First-principles data

## AuPtNb₂ (I4/mmm, tetragonal)
r²SCAN+rVV10 results
computed bandgap: 0.00 eV

## Mg₄SiGeO₈ (I4̄, tetragonal)
r²SCAN results
remark: doubtful
mh* (harmonic average over directions): 4.432 m0